DFT results

compound; symmetry; system; theory; remark; result
Pca2_1 HfO2:Zr (25% of cation sites) with the dopants placed in successive adjacent cation planes perpendicular to the polar phase's c axis; -; no applied stress, Hf24Zr8O64 model cell, single-domain crystal, axis convention: 1 the longest axis, 3 parallel to P on the fluorite-referenced branch; LDA; not checked against measurements; "stiffness coefficient C44 94 GPa; stiffness coefficient C55 100 GPa; stiffness coefficient C66 142 GPa"
bare Ru(0001); -; "reaction HfCp(NMe2)3 → Hf(C5H5)(NMe2)2* + NMe2* (HfCp(NMe2)3 = (cyclopentadienyl)tris(dimethylamido)hafnium) at a full inhibitor layer of N,N-dimethylaniline (bound by PhNMe2 → C8H10N* + ½ H2; 1.9 per nm²), 1.57 nm² cell, gas at 10 Pa"; transition-state theory on optB88-vdW//r2SCAN+rVV10; "not checked against measurements; from a constrained structure, not a true saddle; the inhibitors move aside, over an unknown barrier; with estimated vibrations"; log10 of the first-order rate constant for reaction of the adsorbed species, in s⁻¹, at 250 °C -21.1
TiO2(101) (anatase, clean surface); -; ordered monolayer of the thiol C11H24OS (R-SH → RS* + H*, R = 11-hydroxyundecyl, H* on a surface anion), molecular coverage 2.58 nm⁻², 1 per periodic cell; BEEF-vdW on rev-vdW-DF2 geometries; "not checked against measurements; protons moved, so the layer isn't quite the equation's product"; per-molecule reaction energy ΔEr (from the uncoated surface and gaseous reactant, ΔEr < 0 favorable) -1.36 eV
Cu2O(100) model of the Cu native oxide, with 5.6 bridging OH sites per nm²; -; "reaction EtOH → OEt* + H* (by O-H scission; EtOH = ethanol), slab cell with a surface area of 1.43 nm²"; r2SCAN+rVV10; not checked against measurements; reaction energy with the products still adsorbed and the surface annealed, referenced to the separated reactants -0.84 eV
cyclo[CH(CH3)CH2CH2CH2CH2] adsorbed on Rh(111); -; -; RPBE//rev-vdW-DF2; the same calculation in rev-vdW-DF2 missed its lab check; "surface binding energy of the adsorbate, Eb (negative if bound) 0.36 eV; formation energy relative to CH4(g) and H2(g) 5.22 eV"
ZnO; -; N–N complex (N_O–N_O), energetically preferred configuration in each charge state; DD-r2SCAN; "the pair may not be bound; its two charges lie on unlike sites or axes; not checked against measurements"; "trap level Et − Ev (−/2−) 2.80 eV; pressure dependence of the (-1/-2) level above EV, d(ET − EV)/dP 8 meV/GPa; pressure coefficient of the (-1/-2) transition level relative to the conduction band, as depth below the CBM 7 meV/GPa"
a-InGaZnO4 cooled at a rate of 3 × 10¹² K/s; -; "O atom (bonded to 2 In and 1 Ga; 3.44 Å from the defect) at an O vacancy holding one H (charge -1; as H on metal; the missing O was bonded to 3 Ga; nearest metals Ga at 1.9 Å, Ga at 2.4 Å, Ga at 2.5 Å, Ga at 2.7 Å and Zn at 3.4 Å)"; HSE06 on r2SCAN geometries; "such values missed their lab check; a learned potential made the glass; it may ionize in a larger cell; metals trap two of the electrons, and in HSE06 such forms are almost never as stable as charge +1"; C_Q (e²qQ/h) of ¹⁷O -4.99 MHz
α-Al2O3; R-3c; P on Al's site, charge -2, atom: P with 3 O at 1.93 to 1.94 Å and 1 Al at 2.51 Å, part of the defect; HSE06 ΔSCF on r2SCAN geometries; such values missed their lab check, which had only other elements; P 2p core-level binding energy shift relative to substitutional P on the Al site in charge state +2 -7.38 eV
the gas-phase ion-pair formation e⁻ + RhHCl → RhCl⁺ + H⁻ + e⁻; -; -; ωB97M-V//ωB97X-D3(BJ); not checked against measurements; 0 K thermochemical limit for the reaction 10.72 eV
a-In–Ga–Zn–O with cation ratio In:Ga:Zn = 1:1:2; -; "O atom (bonded to 1 In and 3 Zn; 3.03 Å from the defect) at an O vacancy (charge +2; the missing O was bonded to 1 In and 2 Ga; nearest metals In at 2.2 Å, Ga at 3.0 Å, Ga at 3.0 Å, Zn at 3.1 Å and Ga at 3.4 Å)"; r2SCAN; "such values missed their lab check; a learned potential made the glass"; "C_Q (e²qQ/h) of ¹⁷O -1.65 MHz; asymmetry ηQ of the quadrupole coupling tensor 0.68"
gas-phase dissociative ionization e⁻ + SiMe2(OSiH3) → SiMe2⁺ + SiH3O + 2 e⁻; -; -; PBE0-D3(BJ)//ωB97X-D3(BJ); not checked against measurements; 0 K thermochemical limit for the reaction 12.13 eV
hydroxylated monoclinic HfO2(-111), with 2.3 terminal OH and 2.3 bridging OH per nm²; -; "surface O atom (bonded to H and Hf, and to Hf of the adsorbate; donating an H bond to I; 0.1 Å above the adsorbate-free surface's top heavy atom) beside the adsorbed product of the step O-H* + HfI4 → O-HfI3* + HI, coverage 0.76 per nm²"; PBEsol ΔSCF on r2SCAN+rVV10 geometries; "its lab check passed, but had no case like this; the product may have lower forms"; "O 1s BE (vs. E_vac of the adsorbate-free surface, one-point calibration to experiment) 536.71 eV; O 1s BE shift from the substrate signal 1.37 eV"
the aqueous reaction H2O + H14Si9 (SMILES [SiH2]1[SiH]2[SiH2][SiH]3[SiH2][SiH]1[SiH2][SiH]3[SiH2]2) → H16OSi9 (SMILES O[SiH]1[SiH2][SiH]2[SiH2][SiH]([SiH3])[SiH2][SiH]1[SiH2]2); -; undissociated molecules at 1 mol/L in pure water, no explicit solvent; ωB97M-V/SMD//B3LYP-D4; checked against only a few measurements; "ΔG_rxn at 25 °C -38.3 kJ/mol; ΔrE (electronic) -58.6 kJ/mol"
gas-phase dissociative ionization e⁻ + AlH(NMe2)2 → AlH(NMe2)⁺ + NMe2 + 2 e⁻; -; -; ωB97M-V//ωB97X-D3(BJ); not checked against measurements; 0 K thermochemical limit for the reaction 10.52 eV
TiBr4* + H* -> TiBr3* + HBr* step on the Al-terminated Al3Ti(110) slab; -; -; optB88-vdW//rev-vdW-DF2; "the same calculation in rev-vdW-DF2 missed its lab check; the program warned about an electronic state; only an estimate, as no saddle converged"; Ea relative to separately adsorbed reactants 1.69 eV
lone silver adatom at a close-packed Ag(100) step; -; -; transition-state theory on PBEsol with r2SCAN+rVV10's prefactor; the same calculation in r2SCAN+rVV10 missed its lab check on barriers; "intralayer hop rate per path on the terrace, 25 °C 1900 s⁻¹; intralayer hop rate per path on the terrace, 100 °C 130000 s⁻¹; intralayer hop rate per path on the terrace, 250 °C 1.6e+07 s⁻¹; intralayer hop rate per path on the terrace, 400 °C 2.3e+08 s⁻¹"
Ge; P6_3/mmc; interstitial Na at the I3 (T2) stacking fault on (0001), defect charge of +1; PBEsol on rescaled r2SCAN geometries (VASP); not checked against measurements; segregation energy E_seg for the most favourable site at or adjacent to the fault (negative for binding) 0.017 eV
Si3N4; P6_3/m; β-Si3N4 structure, (11-20)[0001] shear, other stress components relaxed; r2SCAN; -; "E_strain at shear strain γ = 21% 148.8 meV atom⁻¹; E_strain at shear strain γ = 24.5% 198.8 meV atom⁻¹; E_strain at shear strain γ = 26.2% 225.7 meV atom⁻¹; E_strain at shear strain γ = 28% 253.4 meV atom⁻¹"
dissociation of adsorbed Ni(CH3N(CH2)CH2CH2N(CH3)CH3) into adsorbed Ni and adsorbed CH3N(CH2)CH2CH2N(CH3)CH3 on Al/Ni-terminated NiAl(110); -; -; harmonic transition-state theory on rev-vdW-DF2; "this method missed its lab check on barriers; the saddle has no imaginary mode on a rigid slab; DFT didn't follow the whole path"; "log₁₀ of the forward rate constant kf (s⁻¹) at 200 °C 4.0; log₁₀ of the forward rate constant kf (s⁻¹) at 300 °C 5.5; log₁₀ of the forward rate constant kf (s⁻¹) at 400 °C 6.6; base-10 logarithm of the per-site reverse rate constant in s⁻¹ at 300 °C and unit coverages 10.2"
one Y atom on free-standing pristine monolayer 1H-NbS2; -; at the transition state for passing through; rev-vdW-DF2; -; E_def(sheet) 6.42 eV
gas-phase dissociative electron attachment e⁻ + Htriaz → triaz + H⁻; -; parent molecule: 1,3-diisopropyltriazene, triaz: the neutral radical of the 1,3-diisopropyltriazenido ligand; B2GP-PLYP-D3(BJ)//ωB97X-D3(BJ); not checked against measurements; 0 K thermochemical limit for the reaction 3.44 eV
a-In–Ga–Zn–O with cation ratio In:Ga:Zn = 2:1:2; -; "Zn atom (bonded to 4 O; 3.73 Å from the defect) at an O vacancy holding one H (charge -1; as H on metal; the missing O was bonded to 3 In and 1 Ga; nearest metals Ga at 1.6 Å, In at 2.2 Å, In at 2.4 Å, In at 2.5 Å and Ga at 3.4 Å)"; r2SCAN; "such values missed their lab check; a learned potential made the glass; the structure isn't a minimum in HSE06; it may ionize in a larger cell; metals trap two of the electrons, and in HSE06 such forms are almost never as stable as charge +1"; "⁶⁷Zn NQCC (C_Q) 18.3 MHz; asymmetry ηQ of the quadrupole coupling tensor 0.70"
amorphous In-Ga mixed oxide with a molar In-to-Ga ratio of 3:1; -; "O atom (neighbours Ga at 1.88 Å (which has 4 O), Ga at 1.88 Å (3 O), In at 2.13 Å (6 O); 2.85 Å from the defect) at an O vacancy (charge +1; the missing O was bonded to 2 In and 1 Ga; nearest metals Ga at 1.8 Å, In at 2.1 Å, In at 2.7 Å, In at 2.9 Å and In at 3.7 Å)"; r2SCAN; "a learned potential made the glass; this form is never the stable one in HSE06"; "l = 0 component of the spin population in the atom's PAW augmentation sphere 0.007 electrons; p-orbital spin population in the atom's PAW sphere 0.062 electrons"
fluorosilicate glass (SiOF) with 7% F (modelled as Si36F8O68); -; one H2 molecule, at one cell's bottleneck, in a ring of 8 Si and 8 O atoms, centred 1.83 Å from the nearest atom of the undisturbed glass, closest contact H to F 2.09 Å; PBE0-D3(BJ) on r2SCAN+rVV10 geometries; "not checked against measurements; the glass is a bond-switching model"; "ETS − E_gas for permeation (TS: highest point of the easiest path through the glass, gas: free-gas reference state) 0.38 eV; activation energy for diffusion, from the most stable site to the top of the easiest path through the glass 0.52 eV"
alpha-quartz SiO2; P3_221; Be atom occupying a Si lattice site (Be_Si), charge -1, spin 1/2, about C1 symmetry, nucleus: Si with 4 O at 1.61 to 1.62 Å, 1.61 Å from the atom with the most spin; PBEsol on HSE06 geometries; -; atomic spin population (Voronoi partitioning) 0.005 electrons
TiCp(NMe2)3 adsorbed on bare C54-TiSi2(001); -; coverage 0.64 per nm², intact; optB88-vdW; "not checked against measurements; the thin slab distorts; the surface is metastable, as it has a lower form"; adsorption energy, negative when adsorption is favourable -1.50 eV
initially bare Cu(111), after adsorbing 6.1 N per nm²; -; reaction NH3(g) → N(surface) + 3/2 H2(g), 0.66 nm² cell; RPBE//r2SCAN+rVV10; "r2SCAN+rVV10 missed its lab check; a rebuilt layer, which a real surface needn't reach"; mean energy of reaction for building up this coverage from zero 2.52 eV
bare Cu(111) versus methylated amorphous SiO2 (a model of SiOCH), with 2.8 Si-CH3 and 1.4 OH per nm²; -; "initial uptake of HfCl4 after the inhibitor pyridine (100 Pa; a layer with a one-molecule gap in each cell wherever it stays), precursor partial pressure 10 Pa"; transition-state theory on r2SCAN+rVV10 (no better than guessing on published processes); "this method missed its lab check on sticking probabilities; first steps on ideal surfaces, not a film's selectivity; one patch of a glass that a learned potential made; the limits are for a further step that takes 1 s or no time; the slab may have a lower form; this approach missed its lab check on selectivity; uptake on Cu(111) is rough"; "minimum log10 ratio of the uptake rate on Cu(111) to that on SiOCH at 150 °C -7.2; minimum log10 ratio of the uptake rate on Cu(111) to that on SiOCH at 250 °C -8.1; minimum log10 ratio of the uptake rate on Cu(111) to that on SiOCH at 350 °C -5.4; maximum log10 ratio of uptake rates, Cu(111) over SiOCH, at 150 °C (upper bound) 0.7; maximum log10 ratio of uptake rates, Cu(111) over SiOCH, at 250 °C (upper bound) 1.4; maximum log10 ratio of uptake rates, Cu(111) over SiOCH, at 350 °C (upper bound) 1.8"
H loss from SnH3(CF3)⁺ to give SnH2(CF3)⁺ in the gas phase; -; -; ωB97M-V//ωB97X-D3(BJ); not checked against measurements; E_diss at 0 K 1.31 eV
the gas-phase dissociative electron attachment e⁻ + CrO2F2 → CrOF2⁻ + O; -; -; B2GP-PLYP-D3(BJ)//ωB97X-D3(BJ); "not checked against measurements; the double hybrid and the other functionals disagree"; 0 K thermochemical limit for the reaction 3.46 eV
monoclinic ZrO2; P21/c; N on O's site next to a vacancy of O, charge 0, spin 1/2, on the O site with 4 Zr at a mean 2.21 Å and the O site with 3 Zr at a mean 2.09 Å, about C1 symmetry, nucleus: O with 4 Zr at 2.17 to 2.29 Å, 6.12 Å from the atom with the most spin; HSE06; -; "isotropic part of the ¹⁷O hyperfine tensor -8.90 MHz; anisotropic ¹⁷O hyperfine coupling constant b (A∥ = a + 2b) -0.97 MHz; e²qQ/h for ¹⁷O -0.90 MHz; asymmetry of the EFG tensor 0.48; atomic spin population (Voronoi partitioning) 0.007 electrons; local s-channel spin population (PAW-sphere projection) 0.001 electrons"
MoO2Br on O-precovered Mo(110) (10.7 O/nm²); -; lateral cell area: 1.12 nm²; r2SCAN+rVV10//rev-vdW-DF2; "the same calculation in rev-vdW-DF2 missed its lab check on clean surfaces; the layer rearranges into a higher form than its reference, and a lower one may exist; an adsorbed state may be short-lived; the layer has a lower arrangement that the search missed"; change in adsorption energy relative to the clean surface (positive = weaker binding) 1.77 eV